{"compound": "CaScAlSiO6", "space_group": "P21/c", "method": "r2SCAN meta-GGA", "V/N [Å^3/atom]": 11.7}
{"compound": "In2MoO6", "space_group": "P42/mnm", "method": "r2SCAN's bands fitted to HSE06's (with spin-orbit coupling)", "electronic band gap used (HSE06 hybrid functional, spin-orbit effects included) [eV]": 2.40}
{"compound": "Ac3Bi2Te", "space_group": "Immm", "method": "GGA-PBEsol", "V/N [Å^3/atom]": 38.2}
{"compound": "Sc6FeSb2", "space_group": "P-62m", "method": "r2SCAN, with independent particles", "Im(ñ) of the film at 365 nm": 2.20, "n_film(365 nm)": 2.55}